Computed values

We ran HSE12 on MgMnPt2 [Pmmm] and found that its near-Fermi-level density of states (DOS, window half-width ≈ 0.4 eV) is 0.192 states/eV per atom and its maximum local spin moment is 4.490 Bohr magnetons.
When Mo<sub>2</sub>C [P-3m1, #164] is calculated with WC, the near-Fermi-level density of states (DOS, window half-width ≈ 0.4 eV) is 0.553 states/eV per atom.
We ran WC on ScIrCoAl [I-4m2, #119] and found that its near-Fermi-level density of states (DOS, window half-width ≈ 0.4 eV) is 0.337 states/eV per atom.
We ran DFT (LDA) on ordered Ta<sub>0.5</sub>Nb<sub>0.5</sub>Pt<sub>5</sub> [C2/m, #12] and found that its near-Fermi-level density of states (DOS, window half-width ≈ 0.4 eV) is 0.759 states/eV per atom.